Calculated properties

- TiNbPdZn [P4mm, tetragonal], (110) surface plane, 7.9 Å slab: DFT (PBEsol) average DOS within approximately ±0.2 eV of the Fermi level 0.807 states/eV per atom
- Cu4Al, (110) thin film, slab thickness ca. 12 Å, Miller indices {210} referred to the underlying cubic lattice: DFT (PBEsol) WF 4.39 eV
- Ba2MnO3 [C2/c, monoclinic], N incorporated on the O sublattice (N_O) (site 2 of 4), 1 in every 12 substituted: hybrid DFT (HSE06) (remark: not the ground state) calculated widest DOS gap near the Fermi level EF 1.828 eV, calculated E_gap (HOMO-LUMO) 1.828 eV, cell spin magnetic moment 19 μB, largest single-site spin moment (m_max) 4.120 μB
- CaSb2S4 [P1]: DFT (PBEsol) cell length a 7.443 angstrom, unit cell dimension b 7.461 angstrom, c-axis lattice parameter 7.596 angstrom
- SrAg2Al3 [P6/mmm, hexagonal], Zn incorporated on the Ag sublattice (Zn_Ag), 1 in every 12 substituted: OFR2 (remark: doubtful) average DOS within approximately ±0.4 eV of the Fermi level 0.267 states/eV per atom
- PtPdNi2 [Cm, monoclinic]: DFT (PBEsol) (remark: doubtful: it relaxed to a cell whose proportions differ from the given one's by over 8%) average DOS within approximately ±0.4 eV of the Fermi level 1.506 states/eV per atom, electron spin polarization in an energy window around EF -57.31 %, largest single-site spin moment (m_max) 0.808 μB
- Ca4AuAg2In [R-3m, rhombohedral], Ga incorporated on the Au sublattice (Ga_Au), 1 in every 4 substituted: DFT (r2SCAN) cell length a 5.247 angstrom, c-axis lattice parameter 25.61 angstrom, doped-site bond distance d_avg, averaged over the 8 nearest neighbours 3.171 angstrom, relative variation of the volume per atom 0.466 %
- ZrCoCu2 [I4/mmm, tetragonal], (100) surface plane, 5.4 Å slab: hybrid DFT (HSE06) (remark: doubtful) WF 4.05 eV
- hexagonal cadmium(II) telluride, Fe incorporated on the Cd sublattice (Fe_Cd), 1 in every 18 substituted: DFT (r2SCAN) cell length a 4.613 angstrom, c-axis lattice parameter 7.568 angstrom, doped-site bond distance d_avg, averaged over the 4 nearest neighbours 2.667 angstrom, relative variation of the volume per atom -1.175 %
- FePt2 [I4/mmm], (001) surface, 5.7 Å film: HSE12s magnetic moment 1.39 μB/atom
- Mg2Cd3HgS6 [Cm, monoclinic], Bi incorporated on the S sublattice (Bi_S) (next to 3 Cd and 1 Mg), 1 in every 18 substituted: DSH (remark: doubtful) calculated widest DOS gap near the Fermi level EF 0.906 eV, calculated E_gap (HOMO-LUMO) 0.906 eV
- In3Ga3Al2N8 [C222, orthorhombic]: hybrid DFT (HSE06) cell length a 9.271 angstrom, unit cell dimension b 9.326 angstrom, c-axis lattice parameter 4.633 angstrom
- Cd2ZnSSe2 [Cmc2_1, orthorhombic], (110) surface plane, 12.4 Å slab: HISS CBM depth below vacuum 4.22 eV
- Sc4P3Te [P6_3/mmc, hexagonal], neutral native Te interstitial (Te_i), vs. pure elements, 48 atoms/cell: PET-MAD-S 1.6 (machine-learned potential) defect formation enthalpy ΔHf 4.69 eV
- cubic BaSnO3 [Pm-3m], Sc substituting for Sn, 1 in 8: DFT (PBEsol) (remark: doubtful) cell spin magnetic moment 0.273 μB, largest single-site spin moment (m_max) 0.024 μB
- Mo3VSe8 [P-6m2, hexagonal]: PBEsol+DMFT long-time d-shell moment in the paramagnet (maximum over sites) 0.589 μB, instantaneous d-shell moment (maximum over sites) 1.877 μB
- LaAu10Ag2 [P-1]: DFT (r2SCAN) average DOS within approximately ±0.4 eV of the Fermi level 0.283 states/eV per atom
- calcium carbonate [P-1, triclinic], (001) surface plane, 18.7 Å slab: hybrid DFT (HSE06) calculated lowest direct bandgap 6.244 eV
- AgCu2BiSe4 [Fmm2]: DFT-LDA average DOS within approximately ±0.4 eV of the Fermi level 0.583 states/eV per atom
- Sr2Ca3Zn2 [P-1, triclinic], neutral Sr-on-Ca antisite (Sr_Ca) (3-fold site), 35 atoms per supercell: DFT (r2SCAN) average DOS within approximately ±0.4 eV of the Fermi level 1.077 states/eV per atom
- Ba4PbSeI2 [P2/m, monoclinic], S incorporated on the I sublattice (S_I) (site 1 of 2), 1 in every 8 substituted: hybrid DFT (HSE06) calculated E_gap (HOMO-LUMO) 0.000 eV
- Au4Si [C222_1, orthorhombic], Ge incorporated on the Si sublattice (Ge_Si), 1 in every 6 substituted: DFT (PBEsol) ΔE_sub 0.50 eV
- GaAlSeS [P3m1, trigonal], two-dimensional crystal, layer count 4: DFT-LDA reciprocal of the direction-averaged inverse hole effective mass 4.241 m₀
- Sc6Ru5Ge [Immm]: SevenNet-0 (machine-learned potential) E_f -0.62 eV/atom